DFT results

compound & symmetry & system & method & remark & result & expt. \\
\hline
SrO (100)/MnF$_2$ (100) & - & - & r2SCAN+rVV10 & - & work of separation 0.540 J/m²; shortest distance across 1.97 Å; interface dipole -1.57 eV & - \\
FeNi$_3$Se$_4$ & P-43m & (221) facet & r2SCAN & - & surface energy 0.58 J/m² & - \\
Al (100)/Mo$_3$Te$_4$ (10-11) & - & - & r2SCAN+rVV10 & - & work of separation 0.862 J/m²; shortest distance across 2.59 Å; contact potential -0.772 eV & - \\
P63/mmc Ti(0001) on P63/mmc Hf2S(0001) & - & - & r2SCAN+rVV10 & - & work of separation 4.05 J/m²; shortest distance across 2.78 Å; contact potential 0.207 eV & - \\
YH$_2$ (111)/cubic GaN (110), coincidence cell 2 & - & - & r2SCAN+rVV10 & - & shortest distance across 1.73 Å; interface dipole -1.41 eV & - \\
amorphous Zr$_{0.9}$Sc$_{0.1}$O$_{1.95}$ on top of GaN & - & - & r2SCAN & a learned potential made the glass & insulator density 5.05 g/cm³; insulator's optical permittivity 4.45 & - \\
I41/amd TiO2(112) on Pm-3m SrTiO3(100) & - & - & r2SCAN+rVV10 with HSE06 band edges & - & valence offset (film less substrate) -0.332 eV; conduction offset (film less substrate) -0.0753 eV & the interface of SrTiO3 with TiO2 (anatase): valence band offset = 0.2 eV (TiO2's edge is the higher) \\
HfSeS/BiITe vdW heterojunction & - & - & r2SCAN+rVV10 with HSE06 band edges & - & electron barrier from the lower sheet into the upper -0.0918 eV & - \\
GaP (110)/Y$_2$O$_3$ (110) & - & - & r2SCAN+rVV10 & - & work of separation 1.54 J/m²; shortest distance across 1.91 Å; interface dipole 2.78 eV & - \\
TiAl-terminated Ti$_3$AlN (111) (antiperovskite structure)–V (110) interface & - & - & r2SCAN+rVV10 & - & work of separation 5.02 J/m²; work of adhesion (at most twice the metal's surface energy) 5.02 J/m²; contact angle 44.1 degrees; spacing 2.19 Å & - \\
KDyS$_2$ (0001)/GaAs (111)A, coincidence cell 3 & - & - & r2SCAN+rVV10 & - & work of separation 0.335 J/m²; shortest distance across 3.30 Å; interface dipole -1.68 eV & - \\
Ti$_4$GeN$_3$ & P6$_3$/mmc & partner: Al(111), face: (1 1 0) & r2SCAN & - & work of adhesion to Al(111) by r2SCAN 2.11 J/m² & - \\